When Ba3SnCl8 (I4/mmm) is calculated with r2SCAN+rVV10, the Vzz(Sn) is 0.021 ×10²¹ V/m², the (Vxx − Vyy)/Vzz at the Sn site is 0.00, the Vzz(Cl) is 3.36 ×10²¹ V/m², the (Vxx − Vyy)/Vzz at the Cl site is 0.06, the modulus of the chlorine nuclear quadrupole coupling e²Qq/h is 6.64 MHz and the highest-frequency Cl NQR line is 3.32 MHz.